{"compound": "amorphous InGaZnO4 bearing 6.9 OH groups per square nanometer", "system": "surface Ga atom (bonded to 4 O, and to F of the adsorbate; 1.1 Å below the adsorbate-free surface's top heavy atom) beside the adsorbed product of the step O-H* + O-MoF5* → (O)2MoF4* + HF (earlier: MoF6 binds at O-H and loses F as HF), coverage 0.86 per nm²", "method": "r²SCAN+rVV10", "remark": "one small patch, and a learned potential made the glass; the surface is metastable, as it has a lower form; the product may have lower forms", "minimum bond distance r_min(Ga–O) [angstrom]": 1.83, "longest Ga–O bond length [angstrom]": 2.08, "Ga–F bond length to the adsorbate [angstrom]": 1.89}
{"compound": "hydroxylated β-Ga2O3(010), with 5.8 terminal OH and 5.8 bridging OH per nm²", "system": "surface Ga atom (bonded to 5 O, and to O of the adsorbate; 1.8 Å below the adsorbate-free surface's top heavy atom) beside reacted acetylacetone (enol) (split into C5H7O2 (on Ga) and H (on O)), coverage 0.73 per nm²", "method": "r²SCAN+rVV10", "remark": "other products may be lower", "minimum bond distance r_min(Ga–O) [angstrom]": 1.91, "longest Ga–O bond length [angstrom]": 2.10, "Ga–O bond length to the adsorbate [angstrom]": 2.04}